Simulation summary

DFT (PBEsol) run on ordered HfSi0.5Ge0.5O4 in Fmm2, #42 (remark: doubtful: the cell and its end members may not have kept one structure) finished: enthalpy of mixing ΔH_mix from the Fmmm end members HfSiO4 and HfGeO4 = -1.042 meV atom⁻¹